Computed values

* Cu5Ge (space group R32, #155), -0.75% strain applied along the [11-20] axis: r2SCAN D(E) averaged from about 0.2 eV below to about 0.2 eV above E_F 0.270 states/eV per atom, strain-induced change in total energy 0.239 meV per atom, longitudinal stress in uniaxial tension (+) or compression (−) -0.874 GPa
* CoAl3 (space group P63/mmc), +2.25% uniaxial strain along [0001], other dimensions held: LDA D(E) averaged from about 0.2 eV below to about 0.2 eV above E_F 0.214 states/eV per atom, strain-induced change in total energy 6.255 meV per atom, longitudinal stress in uniaxial tension (+) or compression (−) 6.405 GPa
* Ru4MoNb5 (space group P4/mmm, #123): vdW-DF3-opt2 D(E) averaged from about 0.2 eV below to about 0.2 eV above E_F 1.104 states/eV per atom
* SnCuAu2 (space group Fm-3m, #225), at 6 GPa: PBEsol D(E) averaged from about 0.2 eV below to about 0.2 eV above E_F 0.259 states/eV per atom, mean Fermi speed 9.720 10⁵ m/s
* ZrWGe (space group P4/nmm): HSE06 D(E) averaged from about 0.2 eV below to about 0.2 eV above E_F 0.464 states/eV per atom
* PdFeSc4 (space group P4/mmm, #123), lattice fixed to that of Sc4FeCo: WC D(E) averaged from about 0.2 eV below to about 0.2 eV above E_F 0.871 states/eV per atom
* Bi3InAg2 (space group Amm2, #38), +1.5% biaxial strain parallel to (001), zero out-of-plane strain: MGGAC D(E) averaged from about 0.2 eV below to about 0.2 eV above E_F 0.409 states/eV per atom
* Pb2Pd4Mg3 (space group P-3m1, #164): MVS D(E) averaged from about 0.2 eV below to about 0.2 eV above E_F 0.276 states/eV per atom
* Ag3Co2Sc3 (space group P-62m, #189): PBEsol D(E) averaged from about 0.2 eV below to about 0.2 eV above E_F 0.630 states/eV per atom, arithmetic mean of the Voigt and Reuss shear moduli 38.55 GPa, VRH Young's modulus 103.4 GPa, elastic stiffness constant C11 176.3 GPa, elastic stiffness constant C12 86.72 GPa, elastic stiffness constant C13 87.27 GPa
* ordered In0.6Ga0.4P (space group P4/mmm, #123): r2SCAN (remark: doubtful) D(E) averaged from about 0.2 eV below to about 0.2 eV above E_F 0.321 states/eV per atom
* ordered SnS0.2Te0.8 (space group R-3m, #166), lattice fixed to that of Ge5STe4: r2SCAN D(E) averaged from about 0.2 eV below to about 0.2 eV above E_F 0.124 states/eV per atom
* InTi3O (space group Cmcm, #63), at 3 GPa: r2SCAN D(E) averaged from about 0.2 eV below to about 0.2 eV above E_F 0.550 states/eV per atom
* Mo5Ta2 (space group C2/m, #12): PBEsol D(E) averaged from about 0.2 eV below to about 0.2 eV above E_F 0.491 states/eV per atom
* UGeSe (space group I4/mmm, #139), ε = +1.5% along [001], all other strain components zero: PBEsol+SOC (remark: doubtful) D(E) averaged from about 0.2 eV below to about 0.2 eV above E_F 1.470 states/eV per atom, maximum local spin moment 1.318 μB, maximum absolute local orbital moment 1.848 μB [experiment: unstrained UGeSe (UGeTe type, I4/mmm): ordered moment 0.3 μB (for U)]
* CuNb2 (space group P63/mmc, #194), at 20 GPa: HSE06 D(E) averaged from about 0.2 eV below to about 0.2 eV above E_F 0.562 states/eV per atom
* MoNb2TaC4 (space group Cm, #8), strained +5.4% in shear between [100] and [010]: r2SCAN+SOC D(E) averaged from about 0.2 eV below to about 0.2 eV above E_F 0.267 states/eV per atom